CdS3Zn2(110) slab (Cmc2_1, #36), 5.8 Å film; DFT-PBEsol; VBM depth below vacuum 6.05 eV
Li4O5Se(001) slab (C2/c, #15), 7.8 Å film; DFT-HSE06; VBM depth below vacuum 6.60 eV
Al2Ga3P3Sb2(11-20) slab (R3m, #160), 8.1 Å film; DFT-PBEsol; VBM depth below vacuum 5.02 eV
Br2Cl4Cs2Hf(110) slab (C2/m, #12), 12.7 Å film; revTPSS; VBM depth below vacuum 6.09 eV
monoclinic zinc diarsenide(001) slab, 11.7 Å film; DFT-r2SCAN; VBM depth below vacuum 5.21 eV
In3S2Se2(010) slab (C2/m, #12), 7.7 Å film; TASK; VBM depth below vacuum 6.13 eV
CdSe2Te3Zn4(11-20) slab (R3m, #160), 4.2 Å film; DFT-r2SCAN; VBM depth below vacuum 5.81 eV
BiClO2Sr(010) slab (P2_1/m, #11), 6.3 Å film; HSEsol; VBM depth below vacuum 5.95 eV
KP (P212121), (100) surface, 12.0 Å film; MS-PBEl; VBM depth below vacuum 2.30 eV
ordered Ga0.75Al0.25N(11-20) slab (R3m, #160), 4.7 Å film; DFT-PBEsol; VBM depth below vacuum 5.52 eV
Tl2SeI4 (I4/mmm), (101) surface, 5.9 Å film; DFT-PBEsol; VBM depth below vacuum 5.23 eV
Rb2S4ScY, (11-20) film, about 8 Å thick, with Cs for the outermost Rb; MS0; VBM depth below vacuum 4.42 eV